First-principles data

Q: What does r2SCAN+rVV10 give for Po2Te3 (P3121, no. 152)?
A: The shear modulus is 17 GPa and the Young's modulus is 44 GPa.

Task: estimate the DFT (PBEsol) result for Mg2TaN3 (Cmc21).
Answer: shear modulus 48 GPa and Young's modulus 128 GPa